First-principles data

triclinic TcHg₁₀MgTe₄S₈ (P1) by r2SCAN+rVV10 → maximum local magnetic moment 2.94 μB, saturation magnetic polarisation J_s 0.00 T, Fermi-level spin polarization magnitude 0.00 %, energy advantage of parallel spin alignment over the best alternative arrangement -42 meV per magnetic atom
Ba4TcO6 (I4/mmm) by r²SCAN → maximum local magnetic moment 1.51 μB, saturation magnetic polarisation J_s 0.00 T, energy advantage of parallel spin alignment over the best alternative arrangement -300 meV per magnetic atom
rhombohedral Ta₄InS₈ (R3m) by r²SCAN (remark: the magnetic order is undecided) → maximum local magnetic moment 0.20 μB, saturation magnetic polarisation J_s 0.04 T, energy advantage of parallel spin alignment over the best alternative arrangement 0.0 meV per magnetic atom
tetragonal TaCu₇LaBa₁₆Te₇O₄₈ (P4/mmm) by r2SCAN+U → maximum local magnetic moment 0.73 μB, saturation magnetic polarisation J_s 0.00 T, energy advantage of parallel spin alignment over the best alternative arrangement -12 meV per magnetic atom
monoclinic V₄Mg₂KSi₈O₂₄ (P2/m) by r²SCAN → maximum local magnetic moment 1.64 μB, saturation magnetic polarisation J_s 0.00 T, Fermi-level spin polarization magnitude 1 %, energy advantage of parallel spin alignment over the best alternative arrangement -6 meV per magnetic atom
Mn5Al8 (C2/m) by r²SCAN → maximum local magnetic moment 3.16 μB, saturation magnetic polarisation J_s 0.00 T, Fermi-level spin polarization magnitude 0.00 %, energy advantage of parallel spin alignment over the best alternative arrangement -50 meV per magnetic atom
orthorhombic GaCo₂Ta₂Sb (Pmc2₁) by r2SCAN+rVV10 (remark: the magnetic order is undecided) → maximum local magnetic moment 1.03 μB, saturation magnetic polarisation J_s 0.25 T, Fermi-level spin polarization magnitude 11 %, energy advantage of parallel spin alignment over the best alternative arrangement 2 meV per magnetic atom
hexagonal VBa₃Se₅ (P6₃/mcm) by r2SCAN+rVV10 (remark: the magnetic order is undecided) → maximum local magnetic moment 2.11 μB, saturation magnetic polarisation J_s 0.11 T, energy advantage of parallel spin alignment over the best alternative arrangement 1 meV per magnetic atom